First-principles data

Task: estimate the r²SCAN result for Cs2Cd2SSe2 in No. 12.
Answer: mean Cs-site bond distance (CN = 2) 3.404 angstrom

Task: estimate the HSE06 result for PdNiGe in P4/nmm (remark: doubtful: it includes the strain energy of another functional's geometry).
Answer: formation energy -0.58 eV per atom